Simulation summary

## carbon-doped oxide (SiCOH) with one CH3 per Si (amorphous Si₂₂C₂₂O₃₃H₆₆ model), reaction Si-CH3 + H2O → Si-OH + CH4 of one molecule with one Si-CH3 bond, one representative site, d(Si–C) = 1.84 Å, attacked Si bound to 3 O + 1 C, leaving C to 3 H + 1 Si, ∠Si–C–X = 109°, 112°, 112°
transition-state theory on r2SCAN+rVV10 results
remark: not checked against measurements; the glass is a bond-switching model; no tunnelling or back reaction
log10 of the prefactor in s⁻¹ (including the zero-point term, 900 °C): 12.9

## OSG network (SiCOH) of composition Si₂₇C₁₈O₄₅H₅₄ with 1.5 silicon atoms per CH3 group, reaction Si-O + H2S → Si-SH + H-O of one molecule with one Si-O bond, for cleavage of one 1.63 Å bond selected for a low transition-state energy, where the attacked Si has 4 O neighbors and the departing O has 2 Si neighbors, with an Si–O–Si angle of 126°
transition-state theory on r2SCAN+rVV10 results
remark: not checked against measurements; the glass is a bond-switching model; no tunnelling or back reaction
log10 of the prefactor in s⁻¹ (including the zero-point term, 25 °C): 12.8
log10 of the rate constant in s⁻¹ (once the molecule is beside the bond, 400 °C): -1.1
log10 of the rate per bond in s⁻¹ (in equilibrium with the gas at 1 bar, 400 °C): -5.6
log10 of the prefactor in s⁻¹ (including the zero-point term, 400 °C): 12.1
log10 of the rate constant in s⁻¹ (once the molecule is beside the bond, 900 °C): 4.3
log10 of the rate per bond in s⁻¹ (in equilibrium with the gas at 1 bar, 900 °C): -0.9

## hydrogenated amorphous silicon carbonitride (SiCN:H) with 39% H (modelled as Si36N22C28H54), reaction Si-H + HF → Si-F + H2 of one molecule with one Si-H bond, at one 1.49 Å bond picked as typical, with the attacked Si bonded to 1 H and 3 C, and the leaving H to 1 Si
transition-state theory on r2SCAN+rVV10 results
remark: not checked against measurements; the glass is a bond-switching model; no tunnelling or back reaction
log10 of the prefactor in s⁻¹ (including the zero-point term, 900 °C): 12.7